{"formula": "Ag4B4TeSSe6", "sg": "No. 1", "xc": "TASK", "effective mass of electrons [mₑ]": 0.36}